Calculated properties

Sc2FeRh (#123) by r²SCAN → spectral reflectance R(λ) at 450 nm 43 %, spectral reflectance R(λ) at 550 nm 51 %, spectral reflectance R(λ) at 633 nm 48 %, spectral reflectance R(λ) at 650 nm 49 %
W6Ni6C (Fd-3m) by r²SCAN → spectral reflectance R(λ) at 450 nm 56 %, spectral reflectance R(λ) at 550 nm 62 %, spectral reflectance R(λ) at 633 nm 63 %, spectral reflectance R(λ) at 650 nm 63 %
Pd5AgAu4 (#123) by r²SCAN → spectral reflectance R(λ) at 450 nm 50 %, spectral reflectance R(λ) at 550 nm 56 %, spectral reflectance R(λ) at 633 nm 60 %, spectral reflectance R(λ) at 650 nm 61 %
YMnCoC2 (I-4m2) by r²SCAN → spectral reflectance R(λ) at 450 nm 41 %, spectral reflectance R(λ) at 550 nm 50 %, spectral reflectance R(λ) at 633 nm 52 %, spectral reflectance R(λ) at 650 nm 52 %